## WTaCsO6 in No. 74
r2SCAN with spin–orbit coupling results
valence-band spin splitting: 0.00 meV
valence-band spin-splitting constant: 0.00 eV Å
spin splitting of the conduction band: 0.00 meV
SOC-induced spin-splitting parameter α (conduction band): 0.00 eV Å

## AgK3O2 in No. 58
r2SCAN with spin–orbit coupling results
valence-band spin splitting: 0.00 meV
valence-band spin-splitting constant: 0.00 eV Å
spin splitting of the conduction band: 0.00 meV
SOC-induced spin-splitting parameter α (conduction band): 0.00 eV Å

## HgCs2H2Br6 in No. 12
r2SCAN with spin–orbit coupling results
valence-band spin splitting: 0.00 meV
valence-band spin-splitting constant: 0.00 eV Å
spin splitting of the conduction band: 0.00 meV
SOC-induced spin-splitting parameter α (conduction band): 0.00 eV Å

## Li4Sr3Si2N6 in C2/m
r2SCAN with spin–orbit coupling results
valence-band spin splitting: 0.00 meV
valence-band spin-splitting constant: 0.00 eV Å
spin splitting of the conduction band: 0.00 meV
SOC-induced spin-splitting parameter α (conduction band): 0.00 eV Å

## C12H10Br4Hg2N4 in No. 2
r2SCAN with spin–orbit coupling results
valence-band spin splitting: 0.00 meV
valence-band spin-splitting constant: 0.00 eV Å
spin splitting of the conduction band: 0.00 meV
SOC-induced spin-splitting parameter α (conduction band): 0.00 eV Å

## BeTlF3 in No. 62
r2SCAN with spin–orbit coupling results
valence-band spin splitting: 0.00 meV
valence-band spin-splitting constant: 0.00 eV Å
spin splitting of the conduction band: 0.00 meV
SOC-induced spin-splitting parameter α (conduction band): 0.00 eV Å

## USr2Na2Se6 in No. 12
r2SCAN with spin–orbit coupling results
valence-band spin splitting: 0.00 meV
valence-band spin-splitting constant: 0.00 eV Å
spin splitting of the conduction band: 0.00 meV
SOC-induced spin-splitting parameter α (conduction band): 0.00 eV Å

## La2BaO4 in No. 63
r2SCAN with spin–orbit coupling results
valence-band spin splitting: 0.00 meV
valence-band spin-splitting constant: 0.00 eV Å
spin splitting of the conduction band: 0.00 meV
SOC-induced spin-splitting parameter α (conduction band): 0.00 eV Å

## Hf2ON2 in No. 1
r2SCAN with spin–orbit coupling results
valence-band spin splitting: 32 meV
spin splitting of the conduction band: 0.00 meV
SOC-induced spin-splitting parameter α (conduction band): 0.07 eV Å

## calcium metaphosphate (CaP2O6) in No. 9
r2SCAN with spin–orbit coupling results
valence-band spin splitting: 0.00 meV
spin splitting of the conduction band: 0.00 meV

## GaAgTl2F6 in No. 225
r2SCAN with spin–orbit coupling results
valence-band spin splitting: 0.00 meV
valence-band spin-splitting constant: 0.00 eV Å
spin splitting of the conduction band: 0.00 meV
SOC-induced spin-splitting parameter α (conduction band): 0.00 eV Å

## C8H20BiCuI5N in No. 2
r2SCAN with spin–orbit coupling results
valence-band spin splitting: 0.00 meV
valence-band spin-splitting constant: 0.00 eV Å
spin splitting of the conduction band: 0.00 meV
SOC-induced spin-splitting parameter α (conduction band): 0.00 eV Å

## BiI3O9 in No. 14
r2SCAN with spin–orbit coupling results
valence-band spin splitting: 0.00 meV
valence-band spin-splitting constant: 0.00 eV Å
spin splitting of the conduction band: 0.00 meV
SOC-induced spin-splitting parameter α (conduction band): 0.00 eV Å

## ZnRaPH in No. 156
r2SCAN with spin–orbit coupling results
valence-band spin splitting: 0.00 meV
spin splitting of the conduction band: 0.00 meV

## C16H11ClOSe in No. 2
r2SCAN with spin–orbit coupling results
valence-band spin splitting: 0.00 meV
valence-band spin-splitting constant: 0.00 eV Å
spin splitting of the conduction band: 0.00 meV
SOC-induced spin-splitting parameter α (conduction band): 0.00 eV Å

## Pb2Rb3Br5Cl2 in No. 139
r2SCAN with spin–orbit coupling results
valence-band spin splitting: 0.00 meV
valence-band spin-splitting constant: 0.00 eV Å
spin splitting of the conduction band: 0.00 meV
SOC-induced spin-splitting parameter α (conduction band): 0.00 eV Å

## Cs2BeO2 in P21/c
r2SCAN with spin–orbit coupling results
valence-band spin splitting: 0.00 meV
valence-band spin-splitting constant: 0.00 eV Å
spin splitting of the conduction band: 0.00 meV
SOC-induced spin-splitting parameter α (conduction band): 0.00 eV Å

## lithium tantalate (LiTaO3) in No. 198
r2SCAN with spin–orbit coupling results
valence-band spin splitting: 11 meV
spin splitting of the conduction band: 28 meV

## InHCl4 in No. 15
r2SCAN with spin–orbit coupling results
valence-band spin splitting: 0.00 meV
valence-band spin-splitting constant: 0.00 eV Å
spin splitting of the conduction band: 0.00 meV
SOC-induced spin-splitting parameter α (conduction band): 0.00 eV Å

## RuFr3H7 in No. 42
r2SCAN with spin–orbit coupling results
valence-band spin splitting: 1 meV
spin splitting of the conduction band: 0.00 meV

## lithium tetrachlorogallate (LiGaCl4) in No. 82
r2SCAN with spin–orbit coupling results
valence-band spin splitting: 0.00 meV
valence-band spin-splitting constant: 0.06 eV Å
spin splitting of the conduction band: 0.00 meV

## AlSiS3 in P-31m
r2SCAN with spin–orbit coupling results
valence-band spin splitting: 0.00 meV
valence-band spin-splitting constant: 0.00 eV Å
spin splitting of the conduction band: 0.00 meV
SOC-induced spin-splitting parameter α (conduction band): 0.00 eV Å

## C16H18Cl2N2OZn in No. 2
r2SCAN with spin–orbit coupling results
valence-band spin splitting: 0.00 meV
valence-band spin-splitting constant: 0.00 eV Å
spin splitting of the conduction band: 0.00 meV
SOC-induced spin-splitting parameter α (conduction band): 0.00 eV Å

## ZnBa2Si2S7 in No. 15
r2SCAN with spin–orbit coupling results
valence-band spin splitting: 0.00 meV
valence-band spin-splitting constant: 0.00 eV Å
spin splitting of the conduction band: 0.00 meV
SOC-induced spin-splitting parameter α (conduction band): 0.00 eV Å

## AcNaS2 in No. 141
r2SCAN with spin–orbit coupling results
valence-band spin splitting: 0.00 meV
valence-band spin-splitting constant: 0.00 eV Å
spin splitting of the conduction band: 0.00 meV
SOC-induced spin-splitting parameter α (conduction band): 0.00 eV Å

## layered perovskite Ti4La4BaO15
r2SCAN with spin–orbit coupling results
valence-band spin splitting: 0.00 meV
valence-band spin-splitting constant: 0.00 eV Å
spin splitting of the conduction band: 0.00 meV
SOC-induced spin-splitting parameter α (conduction band): 0.00 eV Å

## Ca2BaF6 in No. 12
r2SCAN with spin–orbit coupling results
valence-band spin splitting: 0.00 meV
valence-band spin-splitting constant: 0.00 eV Å
spin splitting of the conduction band: 0.00 meV
SOC-induced spin-splitting parameter α (conduction band): 0.00 eV Å

## alpha-tetraphosphorus pentasulfide
r2SCAN with spin–orbit coupling results
valence-band spin splitting: 26 meV
spin splitting of the conduction band: 11 meV

## C12H15NO5S in No. 4
r2SCAN with spin–orbit coupling results
valence-band spin splitting: 0.00 meV
spin splitting of the conduction band: 0.00 meV

## Rb2MgSiS4 in Fddd
r2SCAN with spin–orbit coupling results
valence-band spin splitting: 0.00 meV
valence-band spin-splitting constant: 0.00 eV Å
spin splitting of the conduction band: 0.00 meV
SOC-induced spin-splitting parameter α (conduction band): 0.00 eV Å

## Rb2PdS2 in Immm
r2SCAN with spin–orbit coupling results
valence-band spin splitting: 0.00 meV
valence-band spin-splitting constant: 0.00 eV Å
spin splitting of the conduction band: 0.00 meV
SOC-induced spin-splitting parameter α (conduction band): 0.00 eV Å

## Al2Se4O11 in No. 7
r2SCAN with spin–orbit coupling results
valence-band spin splitting: 0.00 meV
spin splitting of the conduction band: 16 meV
SOC-induced spin-splitting parameter α (conduction band): 0.05 eV Å